Simulation summary

crystal  case  method  remark  pre-reactive complex energy relative to the separated reactants (free molecule and empty glass) [eV]
a-SiCN:H with 39 at.% H (modeled as Si36N22C28H54)  reaction Si-CH3 + CH3OH → Si-OCH3 + CH4 of one molecule with one Si-CH3 bond, at one 1.86 Å Si–C bond selected for a low-energy product, attacked Si coordinated by 1 H, 2 N and 1 C, leaving C by 3 H and 1 Si at 105°, 107° and 120° to that bond  PBE0-D3(BJ) on r2SCAN+rVV10 geometries  not checked against measurements; the glass is a bond-switching model  -0.40
phosphosilicate glass (PSG) with P:Si = 1:8 (Si32P4O74 model)  reaction Si-O + H2 → Si-H + H-O of one molecule with one Si-O bond, for one 1.63 Å Si–O bond selected for low product energy, attacked Si coordinated by 4 O, leaving O by 2 Si, Si–O–Si angle 156°  r2SCAN on r2SCAN+rVV10 geometries  not checked against measurements; the glass is a bond-switching model  0.33
porous carbon-doped oxide (SiCOH) with a methyl-to-silicon ratio of 2:3 (Si27C18O45H54 supercell)  reaction Si-O + HF → Si-F + H-O of one molecule with one Si-O bond, one representative site, d(Si–O) = 1.62 Å, ∠Si–O–Si = 141°, attacked Si bound to 3 O + 1 C, leaving O to 2 Si  r2SCAN+rVV10  not checked against measurements; the glass is a bond-switching model  -0.43